DFT results

Formula & Space group & Theory & Cell parameter a [Å] & Unit-cell edge length c [Å] & Mass per unit volume [g/cc] & ⟨d$_{NN}$⟩ [Å] \\
\hline
LaCoGa5 & P4/mmm & r2SCAN & 4.300 & 6.983 & 7.028 & 2.650 \\